Within ωB97M-V without VV10//ωB97X-D3(BJ), gaseous Hf(NHMe)4 (name: tetrakis(methylamido)hafnium) (remark: not checked against measurements) is found to have a mean electronic polarisability at zero frequency of 19.3 Å3.